Calculated properties

Within DFT (r2SCAN), the O–vacancy complex in niobium in Im$\bar{3}$m (remark: not checked against measurements) is found to have a log₁₀ c$_{v}$ for 50% O trapping at 100 °C (c$_{v}$ in vacancies per host atom) of -10.5, a log₁₀ c$_{v}$ for 50% O trapping at 400 °C (c$_{v}$ in vacancies per host atom) of -5.9 and a log₁₀ c$_{v}$ for 50% O trapping at 800 °C (c$_{v}$ in vacancies per host atom) of -3.8. One O atom captured by the Ni monovacancy in nickel monoaluminide in Pm$\bar{3}$m was studied in r2SCAN+rVV10 on rescaled r2SCAN geometries (remark: not checked against measurements), where its log₁₀ c$_{v}$ for 50% O trapping at 100 °C (c$_{v}$ in vacancies per host atom) equals -21.1, its log₁₀ c$_{v}$ for 50% O trapping at 400 °C (c$_{v}$ in vacancies per host atom) equals -11.5 and its log₁₀ c$_{v}$ for 50% O trapping at 800 °C (c$_{v}$ in vacancies per host atom) equals -7.0. O trapped at a vacancy in Hf in P63/mmc was studied in RPBE on rescaled r2SCAN geometries (remark: not checked against measurements; a site further from the vacancy may bind it more), where its log₁₀ c$_{v}$ for 50% O trapping at 100 °C (c$_{v}$ in vacancies per host atom) equals -2.7, its log₁₀ c$_{v}$ for 50% O trapping at 400 °C (c$_{v}$ in vacancies per host atom) equals -1.8 and its log₁₀ c$_{v}$ for 50% O trapping at 800 °C (c$_{v}$ in vacancies per host atom) equals -1.4. Within DFT (r2SCAN), O trapped at a vacancy in Rh in Fm-3m (remark: not checked against measurements) is found to have a log₁₀ c$_{v}$ for 50% O trapping at 100 °C (c$_{v}$ in vacancies per host atom) of -22.0, a log₁₀ c$_{v}$ for 50% O trapping at 400 °C (c$_{v}$ in vacancies per host atom) of -12.6 and a log₁₀ c$_{v}$ for 50% O trapping at 800 °C (c$_{v}$ in vacancies per host atom) of -8.3. One O atom captured by the C monovacancy in Ti$_{2}$AlC in P6$_{3}$/mmc was studied in r2SCAN+rVV10 on rescaled r2SCAN geometries (remark: not checked against measurements), where its log₁₀ c$_{v}$ for 50% O trapping at 100 °C (c$_{v}$ in vacancies per host atom) equals -41.1, its log₁₀ c$_{v}$ for 50% O trapping at 400 °C (c$_{v}$ in vacancies per host atom) equals -23.0 and its log₁₀ c$_{v}$ for 50% O trapping at 800 °C (c$_{v}$ in vacancies per host atom) equals -14.6. Within RPBE on rescaled r2SCAN geometries, one O atom captured by the Pd monovacancy in palladium silicide in P$\bar{6}$2m (lowest-energy Pd site) (remark: not checked against measurements; the whole cell distorts, so it may depend much on the cell's size) is found to have a log₁₀ c$_{v}$ for 50% O trapping at 100 °C (c$_{v}$ in vacancies per host atom) of -14.3, a log₁₀ c$_{v}$ for 50% O trapping at 400 °C (c$_{v}$ in vacancies per host atom) of -7.8 and a log₁₀ c$_{v}$ for 50% O trapping at 800 °C (c$_{v}$ in vacancies per host atom) of -4.8. Within DFT (r2SCAN), O trapped at a vacancy in V in Im-3m (remark: not checked against measurements; run without spin, though r2SCAN would give the crystal moments) is found to have a log₁₀ c$_{v}$ for 50% O trapping at 100 °C (c$_{v}$ in vacancies per host atom) of -5.4, a log₁₀ c$_{v}$ for 50% O trapping at 400 °C (c$_{v}$ in vacancies per host atom) of -3.1 and a log₁₀ c$_{v}$ for 50% O trapping at 800 °C (c$_{v}$ in vacancies per host atom) of -2.1. O trapped at a vacancy in Ru in P63/mmc was studied in RPBE on rescaled r2SCAN geometries (remark: not checked against measurements), where its log₁₀ c$_{v}$ for 50% O trapping at 100 °C (c$_{v}$ in vacancies per host atom) equals -34.4, its log₁₀ c$_{v}$ for 50% O trapping at 400 °C (c$_{v}$ in vacancies per host atom) equals -19.2 and its log₁₀ c$_{v}$ for 50% O trapping at 800 °C (c$_{v}$ in vacancies per host atom) equals -12.2.